Simulation summary

crystal, system, method, remark, result
interstitial H in amorphous InGaZnO4 of low density (5.53 g/cm³), 168-atom sample no. 4, r2SCAN + transition-state theory, "a learned potential made the glass; the activation energy is too high, to judge by measurements; corrected for the glass's own relaxation", "activation energy Ea for diffusion of the defect with charge +1 between 100 and 400 °C 1.32 eV; base-10 logarithm of the diffusivity prefactor D0 in cm²/s in the +1 charge state, 100–400 °C -1.6"
interstitial hydrogen in amorphous indium gallium zinc oxide (In:Ga:Zn = 2:1:2), S3 (161-atom structural model), HSE06 (relaxed in HSE06) + transition-state theory with r2SCAN prefactors, "a learned potential made the glass; the activation energy is too high, to judge by measurements", "activation energy Ea for diffusion of the defect with charge +1 between 100 and 400 °C 0.96 eV; base-10 logarithm of the diffusivity prefactor D0 in cm²/s in the +1 charge state, 100–400 °C -2.4"
V_O in amorphous In-Ga-Zn-O (In:Ga:Zn = 1:3:2 at. ratio), S3 (168-atom structural model), HISS + transition-state theory with r2SCAN prefactors, a learned potential made the glass; not checked against measurements, "activation energy Ea for diffusion of the defect with charge +2 between 100 and 400 °C 1.35 eV; base-10 logarithm of the diffusivity prefactor D0 in cm²/s in the +2 charge state, 100–400 °C -1.4"
"H_i defect in amorphous In-Zn oxide, cation ratio In:Zn = 1:2", S6 (156-atom structural model), HSE06 (relaxed in HSE06) + transition-state theory with r2SCAN prefactors, "a learned potential made the glass; the activation energy is too high, to judge by measurements", "activation energy Ea for diffusion of the defect with charge +1 between 100 and 400 °C 1.25 eV; base-10 logarithm of the diffusivity prefactor D0 in cm²/s in the +1 charge state, 100–400 °C -0.5"
an O vacancy in amorphous In-Ga-Zn oxide (In:Ga:Zn = 3:1:2), 168-atom sample no. 4, r2SCAN + transition-state theory, a learned potential made the glass; not checked against measurements; corrected for the glass's own relaxation, "activation energy Ea for diffusion of the defect with charge +2 between 100 and 400 °C 1.56 eV; base-10 logarithm of the diffusivity prefactor D0 in cm²/s in the +2 charge state, 100–400 °C -0.3"